First-principles data

Within BEEF-vdW, TiIn3Sc3Se8 [R-3m] is found to have a single-crystal elastic constant C44 of 18.83 GPa, a Voigt-Reuss-Hill Poisson ratio ν_VRH of 0.230, a longitudinal sound speed in the polycrystalline material of 3.631 km/s, a polycrystalline transverse sound velocity of 2.149 km/s and a Debye temperature derived from elastic moduli of 235.6 K.
Within PET-OMat-S (machine-learned potential), Ga4P3Bi [I-42m] is found to have a single-crystal elastic constant C44 of 51.43 GPa, a Voigt-Reuss-Hill Poisson ratio ν_VRH of 0.227, a longitudinal sound speed in the polycrystalline material of 4.703 km/s, a polycrystalline transverse sound velocity of 2.794 km/s and a Debye temperature derived from elastic moduli of 321.5 K.
TlRhVLi [F-43m] (on the lattice of LiTaRhTl) was studied in DFT (r2SCAN), where its single-crystal elastic constant C44 equals 24.20 GPa, its Voigt-Reuss-Hill Poisson ratio ν_VRH equals 0.400, its longitudinal sound speed in the polycrystalline material equals 3.777 km/s, its polycrystalline transverse sound velocity equals 1.543 km/s and its Debye temperature derived from elastic moduli equals 206.2 K.
FeCo3 [I4/mmm] was studied in SevenNet-l3i5 (machine-learned potential), where its single-crystal elastic constant C44 equals 145.1 GPa and its Voigt-Reuss-Hill Poisson ratio ν_VRH equals 0.304.